Calculated properties

PBE+D3 gives neutral antisite Sb on the P sublattice (Sb_P) in tetragonal Ga3P2Sb (space group I-4m2, tetragonal) (30-atom cell, μi = μi(pure element)) (remark: doubtful: it includes the strain energy of another functional's geometry) a ΔEf of 0.79 eV.

DFT (PBEsol) predicts that the neutral S vacancy (V_S) (next to 3 Zr) in trigonal ZrSnS4 (space group P-3m1, trigonal) (periodic cell with 24 atoms) (remark: doubtful: the moment doesn't fit the electron count, so bands are partly filled on this k-mesh) has a total magnetic moment per cell of 1.066 μB and a maximum site-projected spin moment of 0.129 μB.

DFT (PBEsol) predicts that monoclinic lithium metaniobate (space group C2/m, monoclinic) has a lattice parameter along the a axis of 5.021 angstrom, a b of 9.616 angstrom, a lattice constant c of 5.037 angstrom, a ρ_calc of 4.128 g/cc, a mean nearest-neighbor separation of 1.969 angstrom and a conventional-cell β of 102.0 degrees. Experiment gives LiNbO3 (R3c) a density of 4700 kg/m³, or 4.7 g/cm³ (single crystal, trigonal 3m).

DFT (PBE) gives CaCd3F8 (space group Pm-3m) a one-third of the trace of the high-frequency dielectric tensor of 2.686, a polarization-averaged long-wavelength refractive index of 1.639 and a ne − no of 0.000.